Calculated properties

## ReTe2 in P-3m1
DFT-LDA results
remark: doubtful: it includes the strain energy of another functional's geometry
total energy per atom referenced to the 2H (trigonal prismatic) polymorph: 124.4 meV per atom